{"formula": "In6P3AsSb2", "sg": "Pm", "case": "N substituting for P (site 2 of 3), 1 in 6", "xc": "SevenNet-0 (machine-learned potential)", "substitution energy E_sub [eV]": 1.69}
{"formula": "Ag₂In", "sg": "Pnma", "case": "(0 1 0) face, 6.3 Å film", "xc": "r2SCAN meta-GGA", "work function φ [eV]": 4.03}